DFT results

| Compound | Symmetry | Theory | Magnitude of the O quadrupole coupling constant [MHz] | Highest O NQR frequency [MHz] |
|---|---|---|---|---|
| AcPdTeO6 | P-31c | r2SCAN | 7.26 | 2.04 |